DFT results

When an O atom (bonded to 1 In and 3 Zn; 2.75 Å from the defect) at interstitial H (charge -1; as H on metal; nearest metals Zn at 1.6 Å, Zn at 1.7 Å, Zn at 2.9 Å, Zn at 3.1 Å and In at 3.3 Å) in amorphous InGaZnO4 of low density (5.53 g/cm³) is calculated with r²SCAN (remark: not checked against measurements; a learned potential made the glass; usually not the lowest form at this charge; without the cell's charged background, about 0.2 eV higher per unit of positive charge; with the core hole its sign may differ), the O 1s binding energy shift without final-state effects, relative to the O average in the defect-free film is 0.24 eV and the O 1s binding energy shift without final-state effects, relative to the same atom in the absence of the defect is -0.12 eV.